Simulation summary

At the r2SCAN level, Na2PtH4 (space group I4/mmm) shows a band center of the strongest IR absorption of 1747 cm^-1, an infrared intensity I_IR of the strongest IR-active phonon of 3009 km/mol, a sum of infrared (IR) band intensities of 3406 km/mol and a highest polar LO phonon frequency of 1818 cm^-1.
At the HSE06 with spin–orbit coupling level, InAsSe3 (space group Cmc21) shows an undoped electrical conductivity over relaxation time along the a axis at 600 K of 0.00015 ×10¹⁸ per Ω m s, an undoped electrical conductivity over relaxation time along the a axis at 900 K of 0.014 ×10¹⁸ per Ω m s, a σ_bb/τ at zero doping and T = 600 K of 4.4e-05 ×10¹⁸ per Ω m s, a σ_bb/τ at zero doping and T = 900 K of 0.0030 ×10¹⁸ per Ω m s, an intrinsic c-axis conductivity normalised by the relaxation time τ at 600 K of 5.2e-05 ×10¹⁸ per Ω m s and an intrinsic c-axis conductivity normalised by the relaxation time τ at 900 K of 0.0041 ×10¹⁸ per Ω m s.